Calculated properties

Calculations on the reaction PhEt* + O* → cyclo[C(CHCH3)CHCHCHCHCH]* + OH* on Ru(0001) (PhEt: ethylbenzene) with RPBE//rev-vdW-DF2 (remark: a lower path, on which other bonds change too, may exist) yield an activation barrier from the separately adsorbed reactants of 1.44 eV.
Calculations on initially bare CoSi2(111), ending in a Si-Co-Si trilayer, after adsorbing 3.6 F per nm² (A = 1.10 nm² per surface cell) with r2SCAN+rVV10 (remark: from a provisional projection) yield a mean F-Si ICOHP (added F bonded to 1 Si) of -7.97 eV and a mean F-Si bond order ICOBI (added F bonded to 1 Si) of 0.63.
Calculations on the reaction MoO2(acac)2* + O* → MoO2(CH3C(O)CHC(CH2)O)(acac)* + OH* on Mo(321) (acac: acetylacetonate) with r2SCAN+rVV10//rev-vdW-DF2 (remark: this method puts whole depositions too far uphill) yield a reaction energy (each species adsorbed separately) of -1.22 eV.
With transition-state theory on rev-vdW-DF2//r2SCAN+rVV10, we obtain for the reaction [C2H2N3]* + HfCp(NMe2)3 → NMe2* + [C2H2N3]Hf(C5H5)(NMe2)2 (HfCp(NMe2)3 = (cyclopentadienyl)tris(dimethylamido)hafnium) at a full inhibitor layer of 1,2,4-triazole (bound by triazole + NH2* → C2H2N3* + NH3; 3.4 per nm²) on amorphous Si3N4 with 4.3 NH2 and 4.3 NH per nm² (1.16 nm² cell, gas at 10 Pa) (remark: not checked against measurements; from a constrained structure, not a true saddle; its edge-sharing tetrahedra may be unusually reactive; one patch of a glass that a learned potential made; the slab has a lower form; with estimated vibrations) a log10 of the rate constant of the reaction from the adsorbed state in s⁻¹ (250 °C) of 1.0.
Calculations on Sr on the Hf sublattice paired with a missing O atom at the 180° ferroelectric domain wall on (010) in polar orthorhombic (Pca2₁) HfO$_{2}$ (tetragonal mode preserved across the wall, polar layers in registry, charge state 0, defect pair at (0, 0, 0) and (0.25, -0.25, -0.25) in the nonpolar parent cell, 3-fold coordinated O site, one pair per 53 Å² of wall, wall motion with O remaining inside its cation tetrahedron) with LDA on r2SCAN+rVV10 geometries (remark: not checked against measurements) yield a barrier for the same area of wall without the defect of 0.191 eV.
Calculations on wurtzite GaN co-doped with Zn (12.5% of cation sites) and Zr (12.5% of cation sites) (fully relaxed, single Ga$_{36}$Zn$_{6}$Zr$_{6}$N$_{48}$ SQS) with r2SCAN+rVV10 (remark: this method missed its lab check) yield an optical permittivity perpendicular to c of 5.93 and an optical permittivity along c of 6.16.
With transition-state theory on r2SCAN+rVV10, we obtain for the ligand transfer O* + COCl2 → O-COCl* + Cl*, which hands Cl to a top Mo atom (originally bonded to 6 O) on bare (010) surface of α-MoO$_{3}$ (A = 1.29 nm² per surface cell) (remark: not checked against measurements; the slab may be too thin) a log10 of the rate of crossing the barrier in s⁻¹ (from the gas at 1 Torr, per free site, 150 °C) of -15.7, a log10 of the rate of crossing the barrier in s⁻¹ (from the gas at 1 Torr, per free site, 250 °C) of -12.5, a log10 of the rate of crossing the barrier in s⁻¹ (from the gas at 1 Torr, per free site, 350 °C) of -10.3, a log10 of the rate constant of crossing the barrier in s⁻¹ (from the adsorbed state, 150 °C) of -8.0, a log10 of the rate constant of crossing the barrier in s⁻¹ (from the adsorbed state, 250 °C) of -4.2 and a log10 of the rate constant of crossing the barrier in s⁻¹ (from the adsorbed state, 350 °C) of -1.6.
With transition-state theory on optB88-vdW//r2SCAN+rVV10, we obtain for the reaction [C6H4N3]* + HfCl4 → Cl* + [C6H4N3]HfCl3 at a full inhibitor layer of benzotriazole (bound by benzotriazole + OH* → C6H4N3* + H2O; 2.1 per nm²), less one molecule per cell, on a-SiO$_{2}$ slab with 4.1 surface OH per nm² (1.45 nm² supercell, gas pressure 10 Pa) (remark: not checked against measurements; an unconfirmed saddle; one patch of a glass that a learned potential made; the reference layer relaxed to a lower form; the slab has a lower form; with estimated vibrations) a log10 of the rate constant of the reaction from the adsorbed state in s⁻¹ (250 °C) of -2.6.
With PBEsol + Boltzmann transport with a constant mean free path, we obtain for cubic Lu-Pd-Sn compound LuPd$_{2}$Sn (Fm$\bar{3}$m) (r²SCAN geometry) (remark: the same calculation in r2SCAN missed its lab check) an ordinary weak-field Hall coefficient at 295 K (negative if electron-like) of 3.43 ×10⁻¹⁰ m³/C.
Calculations on an O atom (bonded to 2 In and 1 Ga; 2.40 Å from the defect) at interstitial H (charge -1; as H on metal; nearest metals Ga at 1.6 Å, Ga at 2.5 Å, In at 2.7 Å, Ga at 3.2 Å and Ga at 3.8 Å) in InGaZnO$_{4}$ in a low-density amorphous state at 5.24 g/cm³ with LAK on r2SCAN geometries (remark: such values missed their lab check; a learned potential made the glass; usually not the lowest form at this charge) yield a quadrupole coupling C_Q of ¹⁷O of 4.29 MHz.
With r2SCAN+rVV10, we obtain for wurtzite Al0.67Sc0.33N with B on 8.33% of the cation sites ((0001) film at +2% biaxial strain, one quasi-random Al28Sc16B4N48 cell) (remark: not checked against measurements) a longitudinal sound speed along c at open circuit of 8.13 km/s.
With PBEsol, we obtain for wurtzite ZnO doped with 25% Be on the cation sites ((0001)-oriented film at -3% biaxial strain, single Zn$_{36}$Be$_{12}$O$_{48}$ special quasirandom structure, monodomain) (remark: not checked against measurements) an elastic constant C11 of 245 GPa, an elastic constant C12 of 139 GPa, an elastic constant C13 of 110 GPa, an elastic constant C33 of 265 GPa and an elastic constant C44 of 42 GPa.
With HSE06 + Boltzmann transport with a constant mean free path, we obtain for tetragonal lanthanum nickel carbide (La$_{2}$Ni$_{5}$C$_{3}$) (P4/mbm) (r²SCAN geometry) (remark: the same calculation in r2SCAN missed its lab check) an apparent carrier density from the size of the mean Hall coefficient at 295 K of 0.345 ×10²² cm⁻³ and a Hall mobility at 295 K per nm of mean free path of 2.43 cm²/(V s).
Calculations on cubic gallium phosphide with HSE06 (partly with r2SCAN force constants) + 3- and 4-phonon and isotope scattering (remark: not checked against measurements) yield a mean phonon scattering rate at 300 K (0.5 THz) of 0.73 ns⁻¹, a mean phonon scattering rate at 300 K (1 THz) of 5.0 ns⁻¹, a mean phonon scattering rate at 300 K (1.5 THz) of 3.4 ns⁻¹, a mean phonon scattering rate at 300 K (2 THz) of 3.5 ns⁻¹ and a mean phonon scattering rate at 300 K (3 THz) of 24 ns⁻¹.
Calculations on a single Ag adatom on bare θ-TaN(0001), ending in Ta with transition-state theory on r2SCAN+rVV10 with rev-vdW-DF2's prefactor (remark: this method missed its lab check on barriers; the slab's magnetism may be an artefact) yield a rate per path of hopping in the easiest direction (25 °C) of 3.8e+09 s⁻¹, a rate per path of hopping in the easiest direction (100 °C) of 1.3e+10 s⁻¹ and a rate per path of hopping in the easiest direction (250 °C) of 4.9e+10 s⁻¹.
With HSE06 ΔSCF on r2SCAN+rVV10 geometries, we obtain for an N atom (bonded to 2 C and Hf, and to Hf of the surface) of intact adsorbed Hf(NMe2)4 on amorphous HfO2 with 6.7 OH per nm² (coverage 0.84 per nm²) (remark: its lab check passed, but had no case like this; one small patch, and a learned potential made the glass; at best metastable, as a reacted form is lower; a bond of the surface opens) a core-level N 1s binding energy (from the vacuum level of the adsorbate-free surface, calibrated to one measured line) of 403.01 eV.
Calculations on Cl at the coincidence interface of Cu(111) with two sheets of graphene (one solute atom per 0.66 nm², matched at 12:13 surface cells, rotated by 16.1°, graphene strained by -1.5% and -1.5%) with rev-vdW-DF2 (remark: not checked against measurements; an idealized interface, with no sites tried inside the graphene) yield a segregation energy from a substitutional site in bulk Cu (negative if bound) (most stable site) of -2.07 eV.
Calculations on interstitial W (W$_\text{i}$) in hexagonal indium nitride (μ_W = -1.09 eV referenced to elemental W) with r2SCAN with HSE06 band edges (remark: an unsure finite-size correction; a lower state may be missing; the guest may have taken a host atom's site; not checked against measurements) yield a formation energy with Fermi level at valence band top (charge +6) of 0.00 eV and a formation energy with Fermi level in mid gap of 2.03 eV.
Calculations on molecular O$_{2}$ at an interstitial site in a-In-Ga-O (In:Ga atomic ratio 2:1) (at a site beside a void where it rests at charge 0 as a triplet O2 molecule, with O bonded to In at 2.60 Å, and O bonded to In at 2.54 Å, Fermi level at the conduction band minimum, against O2 gas) with HSE06 (remark: a learned potential made the glass; not checked against measurements, and a related check on crystals missed; without dispersion; one site in one model; includes a lasting rearrangement of the glass) yield a formation energy (charge 0) of 0.81 eV, a formation energy (charge -1) of 0.05 eV and a formation energy (charge -2) of -0.88 eV.
Calculations on tetragonal (P42/nmc) ZrO2 with Y on 12.5% of the cation sites and compensating vacancies on 3.12% of the O sites, with the dopants filling adjacent cation planes in turn, normal to the polar phase's b axis (stress-free, Zr28Y4O62 cell) with HSE06 on r2SCAN+rVV10 geometries (remark: not checked against measurements) yield a calculated band gap (counting any defect levels) of 5.54 eV.
With rev-vdW-DF2, we obtain for splitting of chemisorbed SiH$_{3}$Br into adsorbed SiH$_{2}$Br and a hydrogen adatom on Si-terminated Mo$_{5}$Si$_{3}$(110) (remark: this method missed its lab check; the barrier may be too low, as DFT didn't follow the whole path; it probably has a faster way to split) an activation barrier from the adsorbed reactant of 0.00 eV and an energy of the transition state relative to the gas-phase reactant of -1.34 eV.
With r2SCAN+rVV10, we obtain for the reaction O-H* + WCl5 → O-WCl4* + HCl at a full inhibitor layer of bis(dimethylamino)dimethylsilane (bound by SiMe2(NMe2)2 + H* → SiC4H12N* + C2H7N; 1.8 per nm²), less one molecule per cell, on a-Al$_{2}$O$_{3}$ slab with 7.2 surface OH per nm² (slab cell with a surface area of 1.11 nm²) (remark: one patch of a glass that a learned potential made; the slab has a lower form) a Bader charge of the reacting O atom at the transition state of -1.25 e, a Bader charge of the reacting H atom at the transition state of 0.51 e, a Bader charge of the reacting W atom at the transition state of 2.41 e and a Bader charge of the reacting Cl atom at the transition state of -0.50 e.
With PBEsol, we obtain for an anatase cell of 8 TiO$_{2}$ units with 3 of its titanium atoms replaced by cerium (one quasirandom arrangement, sp. gr. P1, ideal anatase axes labeled so that a ≤ b, monodomain at T = 0 K, cell parameters fixed at zero-stress values) (remark: the same calculation in r2SCAN+rVV10 missed its lab check; the anatase cell is probably only metastable; the anatase cell is partly reconstructed; functionals give different forms of the anatase cell; functionals disagree on how polar it is) a permittivity between fields of ±1 MV/cm (along c) of 36.6, a polarization induced by 1 MV/cm (along c, in the stiffer sense) of 3.13 μC/cm², an energy density stored at 1 MV/cm (along c, in the stiffer sense) of 1.56 J/cm³, a polarization induced by 1 MV/cm (along c, in the softer sense) of 3.19 μC/cm² and an energy density stored at 1 MV/cm (along c, in the softer sense) of 1.60 J/cm³.
Calculations on the reaction tmeda* → CH3N(CH3)CH2CHN(CH3)CH3* + H* on Al/Ni-terminated NiAl(110) (tmeda: tetramethylethylenediamine) with rev-vdW-DF2 (remark: this method missed its lab check) yield an activation barrier from the adsorbed reactant of 1.18 eV and an energy of the transition state relative to the gas-phase reactant of -0.27 eV.